Calculated properties

Q: What does r²SCAN+rVV10 give for a Hf atom (in C8H19HfN2; bonded to 2 N and C, and to 2 O of the surface) of the adsorbed product of the step O-Hf(NEt2)3* → O-Hf(NEt2)(NEtCHMe)* + HNEt2 (earlier: Hf(NEt2)4 binds at O-H and loses NEt2 as HNEt2) on (101) surface of α-cristobalite SiO2 with a single-silanol density of 4.9 nm⁻² (adsorbed at an areal density of 0.61/nm²) (remark: the product may have lower forms)?
A: The shortest bond length Hf-N is 1.94 Å, the longest bond length Hf-N is 2.12 Å, the bond length Hf-C is 2.19 Å, the shortest bond length Hf-O (to the surface) is 2.00 Å, the longest bond length Hf-O (to the surface) is 2.27 Å and the height above the adsorbate-free surface's top heavy atom is 1.1 Å.

Task: estimate the r²SCAN+rVV10 result for a Hf atom (in C3H12HfN3; bonded to 3 N, and to 2 N of the surface) of the adsorbed product of the step N-Hf(NH2)(NEtMe)2* + NH3 → N-Hf(NH2)2(NEtMe)* + HNEtMe (earlier: Hf(NEtMe)4 binds at N-H and loses NEtMe as HNEtMe, then NH3 replaces the grafted group's NEtMe with NH2, releasing HNEtMe) on β-Si3N4(0001) with 6.0 NH2 and 6.0 NH per nm² (coverage 0.67 per nm²) (remark: the product may have lower forms).
Answer: shortest bond length Hf-N 2.04 Å, longest bond length Hf-N 2.09 Å, shortest bond length Hf-N (to the surface) 2.12 Å, longest bond length Hf-N (to the surface) 2.59 Å and height above the adsorbate-free surface's top heavy atom 1.6 Å

Task: estimate the r²SCAN+rVV10 result for a Hf atom (bonded to 4 N, and to N of the surface) of intact adsorbed Hf(NMe2)4 on pristine TiN(100) (adsorbed at an areal density of 0.86/nm²).
Answer: shortest bond length Hf-N 2.10 Å, longest bond length Hf-N 2.20 Å, bond length Hf-N (to the surface) 2.29 Å and height above the adsorbate-free surface's top heavy atom 2.4 Å

Q: What does r²SCAN+rVV10 give for a Hf atom (in C9H24HfN3; bonded to 3 N, and to 2 O of the surface) of the adsorbed product of the step Hf(NEtMe)4 → Hf(NEtMe)3* + NEtMe* on bare wurtzite ZnO(10-10) (coverage 0.75 per nm²) (remark: the product may have lower forms)?
A: The shortest bond length Hf-N is 2.08 Å, the longest bond length Hf-N is 2.28 Å, the shortest bond length Hf-O (to the surface) is 1.96 Å, the longest bond length Hf-O (to the surface) is 2.12 Å and the height above the adsorbate-free surface's top heavy atom is 1.8 Å.

Q: What does r²SCAN+rVV10 give for a Hf atom (bonded to 3 N and 5 C, and to N of the surface) of intact adsorbed HfCp(NMe2)3 on bare, distorted (100) surface of cubic TaN (adsorbed at an areal density of 0.65/nm²) (remark: the thin slab distorts; the surface is metastable, as it has a lower form; a bond of the surface opens)?
A: The shortest bond length Hf-N is 2.23 Å, the longest bond length Hf-N is 2.40 Å, the shortest bond length Hf-C is 2.58 Å, the longest bond length Hf-C is 2.70 Å, the bond length Hf-N (to the surface) is 2.06 Å and the height above the adsorbate-free surface's top heavy atom is 2.1 Å.

Q: What does r²SCAN+rVV10 give for a Hf atom (in C9H17HfN2; bonded to 2 N and 5 C, and to Si of the surface) of the adsorbed product of the step Si-H* + HfCp(NMe2)3 → Si-Hf(C5H5)(NMe2)2* + HNMe2 on Si(100)-(2×1) with the dangling bond of every dimer atom saturated by one H (adsorbed at an areal density of 0.85/nm²) (remark: the product may have lower forms)?
A: The shortest bond length Hf-N is 2.01 Å, the longest bond length Hf-N is 2.02 Å, the shortest bond length Hf-C is 2.48 Å, the longest bond length Hf-C is 2.54 Å, the bond length Hf-Si (to the surface) is 2.78 Å and the height above the adsorbate-free surface's top heavy atom is 2.9 Å.